First-principles data

Crystal & Symmetry & System & Functional & Result \\
\hline
Na2Li2TeSe & R3m & - & PBE & computed largest Eg near the Fermi energy 2.091 eV; computed E_LUMO − E_HOMO 2.091 eV \\
TaSn3Se8 & C2/m & sheet, 1-layer & rev-vdW-DF2 & formation enthalpy -0.37 eV per atom \\
HfZrGe2O8 & I-4 & - & MACE-MPA-0 (machine-learned potential) & incompressibility 210 GPa \\
Y2ScInN4 & R-3m & - & PBEsol & hole effective mass (harmonic mean over directions) 0.545 m₀; GH 108.6 GPa; Young's modulus E in the Hill approximation 271.5 GPa; stiffness matrix element C11 347.5 GPa; stiffness matrix element C12 106.4 GPa \\
Pd6BiSb3Se4 & Cm & - & r2SCAN & DOS near EF (about ±0.4 eV) 0.316 states/eV per atom \\
Ga4SbAs3 & P-43m & - & PET-OMat-S (machine-learned potential) & S-wave velocity of the polycrystalline material 2.617 km/s; θD from elastic constants 293.9 K \\
GeSi5 & P2/m & neutral Si_Ge, silicon-rich, 24 atoms/cell & PBE & defect formation energy 0.04 eV \\
D022 NbAl3 & I4/mmm & (100) surface, 5.8 Å film & PBEsol & vacuum work function 4.46 eV \\
TaMoS2Se2 & P3m1 & neutral V_Ta, supercell size: 24 atoms & PBE+D3(BJ) & average displacement of first-nearest-neighbor atoms away from the defect site 0.028 Å; largest host-atom relaxation distance 0.139 Å \\
HfZr2CN2 & P3m1 & O_N (next to 3 Hf and 3 Zr), on 1 of 8 sublattice sites & r2SCAN & substitution energy -1.48 eV \\
Mg2SnSiN4 & I-4 & neutral V_Si, supercell size: 32 atoms & PBE & average displacement of first-nearest-neighbor atoms away from the defect site 0.374 Å; largest host-atom relaxation distance 0.378 Å \\
CoCuAl2 & P4/mmm & (1 1 0) surface, d_slab = 6.1 Å & PBEsol & average nearest-neighbor distance 2.450 Å; vertical distance between the film's topmost and bottommost nuclei 4.193 Å; shortest interatomic distance 2.371 Å \\